{"formula": "F8GeK2", "sg": "C2/m", "xc": "r²SCAN shifted to the HSE06 gap", "index of refraction for b-polarized light (589 nm)": 1.35, "n(589 nm) at 7° from c": 1.35, "n(589 nm) nearly ⊥ bc": 1.48}
{"formula": "ZnInGaTe2S2", "sg": "C2", "xc": "HSE06", "calculated smallest direct gap [eV]": 1.81, "calculated Eg^SOC [eV]": 1.70, "calculated direct gap Eg,dir with spin-orbit coupling included [eV]": 1.70}
{"formula": "Mg4Zn3", "sg": "P6/mmm", "xc": "r2SCAN", "EFG Vzz (Zn) [×10²¹ V/m²]": 4.36, "electric field gradient asymmetry η at the zinc nucleus": 0.23, "unsigned quadrupole coupling constant (QCC) of Zn [MHz]": 12.9, "highest nuclear quadrupole resonance frequency of zinc [MHz]": 3.82}
{"formula": "Mg2Pd3Zr2", "sg": "R3m", "xc": "r2SCAN", "bulk modulus K [GPa]": 110}
{"formula": "ScAl2Ge2", "sg": "P-3m1", "xc": "r2SCAN", "plasma energy [eV]": 4.50, "rms Fermi velocity ⟨v_F²⟩^(1/2) [×10⁵ m/s]": 6.59, "figure of merit ρ0λ [×10⁻¹⁶ Ω m²]": 17.0, "minimum plasma frequency [eV]": 1.49, "maximum plasma frequency [eV]": 5.42, "figure of merit ρλ along the optimal transport axis [×10⁻¹⁶ Ω m²]": 11.9}
{"formula": "Pt3In2Bi", "sg": "Cmcm", "xc": "r2SCAN", "C_abs/V of a small sphere in water (400–700 nm) [μm²/μm³]": 18, "C_abs/V of a small sphere in water (700–1350 nm) [μm²/μm³]": 4.8}
{"formula": "Al2Pd4Sc3", "sg": "P-3m1", "xc": "r2SCAN", "Sc 3d orbital occupancy per atom": 1.8, "occupied Sc 3d band center relative to the Fermi level [eV]": -2.35, "Pd 4d orbital occupancy per atom": 9.3, "occupied Pd 4d band center relative to the Fermi level [eV]": -3.73, "Al 3p orbital occupancy per atom": 2.5, "occupied Al 3p band center relative to the Fermi level [eV]": -2.88}
{"formula": "BaCo2(P2O7)2", "sg": "P-1", "xc": "r²SCAN+U", "O 2p orbital occupancy per atom": 5.1, "oxygen 2p band centre (filled states only, valence band top at zero) [eV]": -2.86}